Calculated properties

Crystal  Case  Method  Remark  Result
amorphous gallium zinc oxide with an atomic Ga:Zn ratio of 2:1  Ga atom (bonded to 4 O at 1.82 to 1.92 Å) (the higher in coupling of 2 such), defect-free, quenched sample 7  r²SCAN  such values missed their lab check; a learned potential made the glass  ⁷¹Ga quadrupole coupling constant (C_Q) -10.4 MHz; EFG tensor asymmetry 0.24
amorphous gallium zinc oxide with an atomic Ga:Zn ratio of 5:1  Ga atom (bonded to 4 O; to 5 O without the defect; 3.74 Å from the defect) at an O vacancy holding two H (charge +2; as one H on metal and a hydroxyl; the missing O was bonded to 3 Ga; nearest metals Ga at 1.6 Å, Ga at 2.6 Å, Ga at 3.0 Å, Ga at 3.3 Å and Ga at 3.3 Å)  HSE06 on r2SCAN geometries  such values missed their lab check; a learned potential made the glass; the sign means little, as η is near 1  ⁷¹Ga quadrupole coupling constant (C_Q) -13.2 MHz
amorphous indium gallium oxide with an atomic In:Ga ratio of 1:5  Ga atom (bonded to 4 O; 3.46 Å from the defect) at an O vacancy holding two H (charge +2; as one H on metal and a hydroxyl; the missing O was bonded to 1 In and 2 Ga; nearest metals Ga at 1.8 Å, Ga at 1.9 Å, In at 2.5 Å, Ga at 3.2 Å and Ga at 3.6 Å)  HSE06 on r2SCAN geometries  such values missed their lab check; a learned potential made the glass  ⁷¹Ga quadrupole coupling constant (C_Q) -14.8 MHz
amorphous In-Ga-Zn oxide (In:Ga:Zn = 1:4:1)  Ga atom (bonded to 4 O at 1.81 to 1.88 Å) (the lower in coupling of 2 such), defect-free, quenched sample 4  r²SCAN  such values missed their lab check; a learned potential made the glass  ⁷¹Ga quadrupole coupling constant (C_Q) 16.3 MHz; EFG tensor asymmetry 0.19